Simulation summary

Calculations on SnTl2Li2Te4 (P42/mcm) with r2SCAN+rVV10 yield a crystallographic density D_x of 5.88 g/cm3, a decomposition energy ΔE_d (compound minus competing phases) of 70 meV/atom and a cohesive energy per atom of 2.89 eV/atom.
Calculations on NbTi7Pb8O24 (Pm-3m) with hybrid DFT (HSE06) yield a crystallographic density D_x of 8.39 g/cm3.